First-principles data

Compound	Symmetry	Case	Functional	Remark	Result
monoclinic Ti₃Hf₂Ge₄ (010) surface	P2₁/c	3.4 Å thick layer	HISS	doubtful: it includes the strain energy of another functional's geometry	surface energy 2.25 J m⁻²
L21 Co₂MnGe	-	Cr_Co, 1 out of 16	PBEsol+DMFT	-	long-time d-shell moment in the paramagnet (maximum over sites) 3.378 μ_B; highest instantaneous on-site magnetic moment of the d electrons 3.562 μ_B
orthorhombic Zn₆Sr₅	Cmmm	-	MS1	-	density of states within about 0.4 eV of the Fermi energy 0.805 states/eV per atom
orthorhombic Ti₃Ni₄Ge₂Sn₂	Immm	-	r²SCAN	-	density of states within about 0.4 eV of the Fermi energy 0.674 states/eV per atom
YNb2Pd9	I4/mmm	neutral Pd vacancy (site 3 of 4), 24-atom cell, from the pure elements	GGA-PBEsol	-	ΔE_f 2.07 eV
TaV4Ga3	Immm	-	GGA-PBEsol	-	density of states within about 0.2 eV of the Fermi energy 0.669 states/eV per atom
C15 Co₂Ti	-	Na_Ti, 1 out of 8	WC	-	density of states within about 0.4 eV of the Fermi energy 1.367 states/eV per atom
monoclinic Al₄GaP₂Sb₂As	C2	-	r²SCAN	-	V/N 24.3 Å³/atom
orthorhombic Ag₂H₂F₅ (100) surface	Immm	5.3 Å thick layer	GGA-PBEsol	-	density of states within about 0.2 eV of the Fermi energy 0.573 states/eV per atom
rhombohedral ZnCd₄S₄Te	R3m	-	HSE	-	calculated maximum bandgap in the neighbourhood of the Fermi energy 0.566 eV; calculated HOMO-LUMO gap 0.566 eV
monoclinic ordered CdSe₀.₄Te₀.₆	Cm	P_Se, 1 out of 6	DFT-LDA	doubtful: it includes the strain energy of another functional's geometry	substitution energy E_sub 1.76 eV
YScPt2	P21/m	Ta substituting for Y, 1 in 8	r²SCAN+SOC	doubtful: it includes the strain energy of another functional's geometry	substitution energy E_sub 1.83 eV